* ZnCrN2 [I-42d]: r2SCAN interband imaginary permittivity ε″ at 3 eV 4.0, interband imaginary permittivity ε″ at 5 eV 9.3
* CuAlCOCl4 [P-1, No. 2]: r2SCAN+rVV10 shear modulus μ 4.7 GPa, modulus of elasticity 12.6 GPa, Poisson's coefficient ν 0.33, theoretical density 2.39 g/cm3, K 11.3 GPa, elastic anisotropy index Aᵁ 10
* Cu3Ta8S24 [Pm]: r2SCAN number of 3d electrons per copper atom in filled states 9.6, barycentre of the filled part of the Cu 3d band referenced to the Fermi energy -3.20 eV, number of 5d electrons per tantalum atom in filled states 3.7, number of 3p electrons per sulfur atom in filled states 4.4, barycentre of the filled part of the S 3p band referenced to the Fermi energy -4.34 eV
* Fe3IrP8 [P2/m]: r2SCAN net spin moment with SOC 0.92 μB per formula unit